Computed values

At the TASK level, interstitial H near the interface of nitrided SiO2 on 4H-SiC(11-20) (2.1 Å into the amorphous SiO2 from interface 1, bonded to 1 N at charge +1, bonded to 1 Si at charge -1) (remark: one site in one model; a metastable level in HSE06; its rebonding leaves an atom further out short of a bond; the same calculation in HSE06 missed its lab check) shows an ε(0/-1) − E_VBM, 4H-SiC of 1.53 eV.